DFT results

| formula | symmetry | case | theory | remark | result |
|---|---|---|---|---|---|
| BaSi₂Zn₂ | #139 | - | HISS+SOC | - | theoretical bandgap 0.00 eV |
| Ag₂AlBS₄ | #5 | - | HSE06 hybrid DFT | - | theoretical bandgap 3.30 eV |
| BiPd₂Te₃ | #164 | I_Te defect, 1 in 18 | r2SCAN+SOC | - | DOS near EF (about ±0.4 eV) 0.458 states/eV per atom |
| H₂S₂Sr | #164 | neutral V_Sr defect, 45-atom cell | optB88-vdW | doubtful: the moment doesn't fit the electron count, so bands are partly filled on this k-mesh | total spin magnetic moment of the cell 1.681 Bohr magnetons; largest atomic spin magnetic moment 0.167 Bohr magnetons |
| Si₄Zr₅ | #193 | neutral V_Zr defect (7-fold site), 36-atom cell | HSE06 hybrid DFT | - | DOS near EF (about ±0.4 eV) 0.439 states/eV per atom |
| Au₂SnTi | #123 | neutral Ti_Sn defect, 32-atom cell | HSE06 hybrid DFT | - | DOS near EF (about ±0.4 eV) 0.540 states/eV per atom |
| Ba5Ga2Sb | Fmmm | Sr substituting for Ba (4-fold site), 1 in 20 | SOGGA | - | DOS near EF (about ±0.4 eV) 0.962 states/eV per atom |
| ZrRhCuSi2 | I-4m2 | (100) surface, 3.7 Å film | r2SCAN meta-GGA | - | γ_surf 2.10 J/m² |
| HfO₃Pb | #167 | - | DFT (PBEsol) | - | ΔHf -2.56 eV/atom |
| Y2BiSbO8 | Cmmm | (010) surface, 3.6 Å film | DFT (PBEsol) | - | E_vac − E_VBM 6.09 eV |
| LaRhSi | #198 | - | MACE-MPA-0 (machine-learned potential) | - | average volume per atom 22.3 A^3/atom |
| CN₄Sc₅ | #87 | - | rev-vdW-DF2 | doubtful: it includes the strain energy of another functional's geometry | ΔHf -1.81 eV/atom |
| Co₇Mn | #225 | neutral Heᵢ defect, 32-atom cell, Co-rich | r2SCAN meta-GGA | doubtful | formation energy E_f 4.77 eV |
| In2PAs | P4/mmm | Ge substituting for As, 1 in 8 | DFT-LDA | doubtful: it includes the strain energy of another functional's geometry | energy of substitution 0.63 eV |
| Sr2CaMg3 | - | (110) film, about 9 Å thick (on the ordered crystal's own axes), with Na for the outermost Ca | EV93 | - | DOS near EF (about ±0.2 eV) 0.916 states/eV per atom |
| (100)-oriented Au₂BaGaGe surface | #129 | 9.2 Å film | HSE06 hybrid DFT | - | theoretical bandgap 0.00 eV |